Computed values

1. AlNbO4 (Imm2): GGA-PBE distance from Al to its farthest first-shell neighbor 1.952 Å
2. SrNbO3 (Pm-3m, No. 221), under 10 GPa: GGA-PBE DOS near EF (about ±0.2 eV) 0.221 states/eV per atom